Calculated properties

Q: What does HSEsol+SOC give for Y₄CBiSb in Cmcm, no. 63 (remark: doubtful: it includes the strain energy of another functional's geometry)?
A: The energy of mixing from Y4CSb2 and Y4CBi2 in the I4/mmm structure is 2.141 meV/atom.